Computed values

According to DFT-PBEsol, W2IrCo [P4/mmm] has a density of states N(E) averaged over approximately EF ± 0.4 eV of 0.596 states/eV per atom.
At the WC level, Mg substituting for In in AuCu4In [F-43m] (1 in 4) shows a density of states N(E) averaged over approximately EF ± 0.4 eV of 0.335 states/eV per atom.
At the DFT-PBEsol level, a neutral Sn vacancy in Sc3Ir2NiSn3 [P31m] (27-atom cell) shows a density of states N(E) averaged over approximately EF ± 0.4 eV of 0.476 states/eV per atom.
At the DFT-r2SCAN level, Mo3Rh [No. 223] shows a density of states N(E) averaged over approximately EF ± 0.4 eV of 1.127 states/eV per atom, a G_VRH of 104.3 GPa, a Hill Young's modulus EH of 278.2 GPa, a C11 of 510.3 GPa, a C12 of 164.1 GPa and a C44 of 73.33 GPa.
According to MS-B86bl, UBi2 [No. 129] (remark: not the ground state) has a density of states N(E) averaged over approximately EF ± 0.4 eV of 1.871 states/eV per atom, a spin polarization near EF of 72.73 % and a max. atomic spin moment ms of 2.139 μB. Experiment gives it an ordered moment of 2.1 μB (for U, 80 K).
According to DFT-HSE06, a neutral vacancy on the oxygen sublattice (V(O)) (next to 1 Cu and 3 Ga) in CuGa4AlO8 [No. 216] (28-site supercell) has a density of states N(E) averaged over approximately EF ± 0.4 eV of 0.000 states/eV per atom.
According to DFT-PBEsol, Ta3W2N5 [No. 38] has a density of states N(E) averaged over approximately EF ± 0.4 eV of 0.343 states/eV per atom.
At the r2SCAN+rVV10 level, La2Ir4AlSn3 [No. 115] shows a density of states N(E) averaged over approximately EF ± 0.4 eV of 0.581 states/eV per atom.